Compound  System  Theory  Remark  Shortest bond from adsorbate O to surface Co [Å]
atomic O adsorbed on Co(0001), with a full layer of H in fcc hollows  coverage 1.19 per nm²  RPBE  at best metastable, as a reacted form is lower in r2SCAN+rVV10; a bond of the surface opens  1.84